First-principles data

With rev-vdW-DF2, we obtain for TaCp2 adsorbed on N-terminated ε-TaN(10-11) a closest Ta(ads)–N(surf) contact of 2.09 Å, a d_min(Ta_ads-Ta_surf) of 2.87 Å, a closest C(ads)–Ta(surf) contact of 2.34 Å, a closest C(ads)–N(surf) contact of 1.48 Å, a longest intra-adsorbate Ta-C bond length of 2.52 Å and a longest C–C bond in the adsorbed species of 1.59 Å.